Computed values

With DFT-r2SCAN, we obtain for Zn2Ag10AsP (space group I4/mmm, No. 139) a volume of 18 Å³ per atom.

Calculations on As replacing S (AsS) (site 4 of 4) in a sheet of Mo4WS4Se6 (As doping level: 25%) with DFT-HSE06 (remark: doubtful: the k-mesh, or the interpolation on it, may be too coarse) yield a work function of 5.9 eV.

With vdW-DF-cx, we obtain for the (11-20) SnAlBaH surface (space group P3m1, No. 156) (film thickness 6.9 Å) an ionization energy of 3.9 eV.

Calculations on PtNi3Si4Ge4 (space group I4/mmm, No. 139) with DFT-HSE06 (remark: doubtful: it includes the strain energy of another functional's geometry) yield a formation energy of -0.3 eV per atom.

Calculations on Bi replacing Se (BiSe) (site 2 of 2) in Li2KRbSe2 (space group P4mm, No. 99) (1-in-8 replacement) with DFT-r2SCAN yield a net spin moment of the cell of 1 μB and a largest spin moment on one atom of 0.388 μB.

Calculations on Pb2NaRbSbAs (space group Cm, No. 8) with DFT-HSE06 yield an electron effective mass of 0.24 electron masses.

Calculations on ZnSnPSb (space group Cc) with SOGGA yield a theoretical gap between filled and empty levels of 0.178 eV.

With BEEF-vdW, we obtain for the (010) facet of KMnF4 (potassium tetrafluoromanganate(III)) (space group P21/c, No. 14) (film thickness 7.7 Å) (remark: doubtful: it includes the strain energy of another functional's geometry) a surface energy of 0.3 J/m².

With MS1, we obtain for a 2D form of Tl2O2ClBr (space group Pmm2, No. 25) (3-layer) (remark: doubtful) an ionization energy of 7.6 eV.

With DFT-r2SCAN, we obtain for the (100) surface of Pt2CuIn (space group I4/mmm) (6.0 Å film) a work function of 4.8 eV.

Calculations on Si replacing As (SiAs) in Ca4AsS2Cl (space group I4/mmm, No. 139) (1-in-4 replacement) with DFT-HSE06 (remark: doubtful) yield a theoretical widest gap near the Fermi level of 0.777 eV.

With rev-vdW-DF2, we obtain for CdSe (cadmium selenide) (space group Pmmn, No. 59) a theoretical widest gap near the Fermi level of 0.528 eV and a theoretical gap between filled and empty levels of 0.528 eV. In the lab, CdSe (phase not stated) shows a band gap of 1.7 eV (bulk macrocrystals).

Calculations on CoRuMgSi (space group F-43m, No. 216) with HISS yield a density of states within about 0.2 eV of the Fermi level of 0.230 states/eV per atom and a mean Fermi velocity of 9.564 10⁵ m/s.

Calculations on V substituting for Ti in TiTaAlC (space group P-6m2) (1 in 8) with DFT-r2SCAN yield a density of states within about 0.4 eV of the Fermi level of 0.338 states/eV per atom.

Calculations on SrCo2GeP (space group I4mm) with DFT-PBEsol yield a lowest optical phonon at the zone centre (negative if imaginary) of 129.0 cm⁻¹.

With DFT-HSE06, we obtain for a (001)-cut slab of VTi2HfO8 (thickness: approx. 10 Å, indexing: ordered cell, substitution: Se for outermost O) a theoretical band gap of 0.0 eV.